Simulation summary

SiH2(NEt2)2 adsorbed on fluorinated rutile TiO2(110), with 5.2 terminal F and 5.2 bridging F per nm², coverage 0.65 per nm², intact; r2SCAN+rVV10 (remark: the gap nearly closes, so it's sensitive to the cell and method; the surface is metastable, as it has a lower form; at best metastable, as a reacted form is lower in r2SCAN+rVV10); surface deformation energy 0.26 eV; adsorbate strain energy (distortion/interaction analysis) 0.17 eV; ΔE<sub>int</sub> of the deformed adsorbate and slab -1.75 eV; nonlocal dispersion component of E<sub>ads</sub> -0.61 eV
H-passivated Si(111) (one H per top-layer Si), recoil ejection of SiH from the surface, kick 50° from the outward normal at a random open azimuth to the group SiH as a whole, which has 3 Si-Si bonds to the surface and whose Si lies 1.50 Å below the highest atom, 1.15 nm² cell at 0 K, one trajectory after a recoil of 10.3 eV; r2SCAN molecular dynamics; atomic-sphere magnetic moment of the SiH group at t = 117.46 fs 0.20 μB; atomic-sphere magnetic moment of the SiH group at t = 156.97 fs 0.28 μB; atomic-sphere magnetic moment of the SiH group at t = 212.06 fs 0.28 μB
Ru(10-10) with its terrace covered by 1.1 Cl per nm², etch step *RuO2 + *Cl → RuO2Cl(g) (the Ru is an adatom, and takes Cl from the terrace), 0.92 nm² cell; rev-vdW-DF2//r2SCAN+rVV10 (remark: not checked against measurements; its electronic state is in doubt; r2SCAN+rVV10's magnetism here may be an artefact); ΔE to the adsorbed final state, prior to desorption 0.47 eV
amorphous In-Ga-Zn oxide (In:Ga:Zn = 2:1:3), Zn atom (bonded to 3 O; to 4 O without the defect; 2.77 Å from the defect) at an O vacancy (charge +2; the missing O was bonded to 1 Ga and 2 Zn; nearest metals Zn at 2.0 Å, Ga at 2.4 Å, Zn at 2.7 Å, Zn at 2.8 Å and Ga at 3.3 Å); HSE06 on r2SCAN geometries (remark: such values missed their lab check; a learned potential made the glass; includes a lasting rearrangement of the glass); C_Q(⁶⁷Zn) 47.6 MHz
Ga_As near the pseudomorphic In<sub>0.5</sub>Ga<sub>0.5</sub>As/InP(001) heterointerface, 1.0 Å into the In0.5Ga0.5As from interface 1, at a site bonded to 1 Ga + 3 In, Fermi level at the VBM of In0.5Ga0.5As, against α-Ga and grey As; DFT-r2SCAN (remark: one site in one model; not checked against measurements); formation energy of the defect with charge q = -1 2.28 eV; formation energy of the defect with charge q = -2 2.95 eV
NaCl (sodium chloride) [Fm-3m], in shear on (001) along [110], other stresses relaxed; RPBE; Cauchy shear stress at 21% shear strain 2.04 GPa; Cauchy shear stress at 24.5% shear strain 2.17 GPa; Cauchy shear stress at 28% shear strain 2.18 GPa; Cauchy shear stress at 29.8% shear strain 2.15 GPa; Cauchy shear stress at 31.5% shear strain 2.08 GPa
beta-silicon nitride [P6<sub>3</sub>/m], Bi-on-Si substitution (Bi<sub>Si</sub>), charge -2, spin 1/2, about Cs symmetry, nucleus: N with 2 Si at 1.66 to 1.67 Å and 1 Bi at 2.39 Å, 2.39 Å from the atom with the most spin, mean of 2 alike; DFT-HSE06; a<sub>iso</sub>(¹⁴N) 27.1 MHz; ¹⁴N anisotropic hyperfine constant b (A∥ = a + 2b) 4.28 MHz; ¹⁴N nuclear quadrupole coupling constant -1.92 MHz; asymmetry parameter η 0.41; spin density integrated over the atom's Voronoi cell 0.097 electrons; spin-up minus spin-down s occupation in the atom's PAW sphere 0.009 electrons
bond scission in SiH<sub>3</sub>N(CH<sub>3</sub>)<sub>2</sub>* to give N(CH<sub>3</sub>)<sub>2</sub>* and SiH<sub>3</sub>* on Si-terminated CoSi<sub>2</sub>(111) with a pre-existing Co adlayer of 5.4 atoms per nm², 1.12 nm² cell; RPBE//rev-vdW-DF2 (remark: it binds differently on the clean surface; the clean surface's value is doubtful); TS energy shift, covered minus clean surface, gas-referenced -1.11 eV
the gas-phase protolysis V(N(CH3)2)4 + HCOOH → V(N(CH3)2)3(HCOO) + HN(CH3)2; transition-state theory with Eckart tunneling on ωB97M-V//ωB97X-D3(BJ) (remark: this method missed its lab check on rates; overstated, as the saddle lies below the reactants); common logarithm of the limiting high-pressure reaction probability per collision at 100 °C -2.2; common logarithm of the limiting high-pressure reaction probability per collision at 200 °C -3.0; common logarithm of the limiting high-pressure reaction probability per collision at 300 °C -3.5; common logarithm of the limiting high-pressure reaction probability per collision at 400 °C -3.8
O/InAs(110) (single adatom, bare surface); rev-vdW-DF2 (remark: the same calculation in r2SCAN+rVV10 missed its lab check on barriers; the saddle lies beneath the surface); ΔE<sub>hop</sub>, easy direction 1.368 eV; second-lowest directional hopping barrier for surface diffusion 1.584 eV
gaseous AlF(NH2)2, name: diamidofluoroaluminium; G0W0@ωB97X-D3(BJ)//ωB97X-D3(BJ) (remark: not checked against measurements); binding energy of occupied level 8, counted from the highest, with levels of like energy grouped 26.4 eV; binding energy of occupied level 9, counted from the highest, with levels of like energy grouped 35.8 eV
interstitial H in amorphous Sn-Zn oxide (Sn:Zn = 1:2), 154-atom sample no. 5; HISS + transition-state theory with r2SCAN prefactors (remark: a learned potential made the glass; the activation energy is too high, to judge by measurements on In-Ga-Zn oxides); Arrhenius activation energy of the defect diffusivity (q = +1, 100–400 °C) 1.08 eV; log₁₀(D₀ / cm² s⁻¹) for charge state +1, 100–400 °C -1.5
As_Si near the Si<sub>4</sub>O<sub>5</sub>N<sub>2</sub>/Si(001) interface, 1.6 Å into the amorphous Si4O5N2 from interface 2, at a site bonded to 1 N + 3 O, Fermi level at the VBM of Si, against grey As and Si; DFT-HSE06 (remark: one site in one model; includes a wider rearrangement of the stack; not converged with the cell's size; not checked against measurements); formation energy of the defect with charge q = +1 4.12 eV
Li and V co-doped wurtzite AlN (12.5% and 12.5% of cation sites, respectively), stress-free, one quasi-random Al36Li6V6N48 cell, lowest unconstrained path found for polarization reversal in 48 formula units; r2SCAN+rVV10; saddle-point volume per cation site 21.59 Å^3; c/a ratio at the transition state 1.594
thermal ALD of Ni on Ni(111) from NiCp(NO), then chd, doses: 10 Pa for 2 s then 100 Pa for 10 s, with 5 s purges, chd: 1,3-cyclohexadiene; a mean-field microkinetic model on optB88-vdW//rev-vdW-DF2 (worse than guessing on published processes) (remark: this model missed its lab check; the model has no sink for the precursor's carbon, so any that stays limits growth); T<sub>min</sub> of the ALD window (scan range 50–400 °C) 225 °C
zinc-blende AlAs [F-43m], vacancy of As, net spin 1 μB at charge +2 and 0 μB at charge +1; DFT-HSE06 (remark: one charge is never the lowest (negative U); such values missed their lab check); accepting-mode phonon energy ħΩ for charge state +2, along the +2/+1 configuration coordinate 16 meV; ΔE<sub>rel</sub> at q = +1, initial geometry q = +2 0.67 eV; Huang–Rhys factor S for relaxation in charge state +1 from the geometry of charge state +2 37; accepting-mode phonon energy ħΩ for charge state +1, along the +2/+1 configuration coordinate 18 meV; PL band width W(0 K) for electron capture by the +2 state 0.23 eV